Simulation summary

Crystal	System	Theory	Remark	Result
antifluorite Rh2As	-	r²SCAN + Boltzmann transport	this method missed its lab check	phonon-limited resistivity at 295 K 4.44 μΩ cm; phonon-limited resistivity at 373 K 5.72 μΩ cm; phonon-limited resistivity at 673 K 10.6 μΩ cm
SiH3SiH2 adsorbed on Ir(111) precovered with 3.1 acac per nm²	1.61 nm² cell, acac: acetylacetonate	optB88-vdW//rev-vdW-DF2	the same calculation in rev-vdW-DF2 missed its lab check on clean surfaces; the layer rearranges into a higher form than its reference, and a lower one may exist; the layer has a lower arrangement that the search missed; the search may have missed a lower arrangement of the layer	formation energy (against SiH4(g) and H2(g)) -1.12 eV